Calculated properties

Q: What does r²SCAN give for orthorhombic indium bismuth telluride InBiTe (0 1 0) in No. 62 (film thickness 6.7 Å)?
A: The electron affinity is 3.9 eV.